First-principles data

Q: What does HSE06 hybrid DFT give for RbCsSiTe3 (C2/m, no. 12)?
A: The theoretical E_g^dir is 1.78 eV.

Q: What does r2SCAN+rVV10 give for Ge2SiO6 (Pnma, no. 62)?
A: The V/N is 9.4 Å³ per atom.